Calculated properties

a parallel bilayer of PtS2 on H-MoTe2 sliding from AbA BcA to AbA CaB stacking (sites lettered from the bottom, anions in capitals, strained to a common lattice) was studied in LDA (remark: not checked against measurements), where its peak interlayer shear stress (out of AbA BcA stacking) equals 1121 MPa.
The complex formed by the O vacancy and a Si substitutional on Ga in indium gallium zinc oxide (#10) (Ga and Zn ordered in rows, charge +1, C1 but nearly Cs symmetry, local vibrational mode: the 3rd highest of 4) was studied in r²SCAN (remark: its lab check passed, but had no case like this), where its harmonic wavenumber ν̃ equals 864 cm-1 and its ω_harm (defect ²⁸Si → ³⁰Si) equals 852 cm-1.
the reaction CH3C(O)O* + O* → CH2C(O)O* + OH* on Ru(10-11) was studied in rev-vdW-DF2, where its breaking C-H bond distance at the TS equals 1.49 Å, its H-O bond length in the transition state (forming bond) equals 1.17 Å, its absolute value of the transition-state imaginary frequency, frozen slab equals 1127 cm-1, its net adsorbate charge at the transition state from Bader analysis equals -1.48 e and its ZPE correction to the forward barrier equals -0.16 eV.
Within optB86b-vdW, a BN/CuInP₂Se₆ heterostructure (monolayer on polar monolayer) (√7×√7 on 1×1 cells, rotated by 19°, the polar layer strained to fit, the polar layer's dipole away from BN, which lies on its side without the Cu) (remark: not checked against measurements) is found to have a valence band maximum with respect to the top-surface vacuum level of -5.881 eV and a conduction band minimum relative to the top vacuum level of -5.133 eV.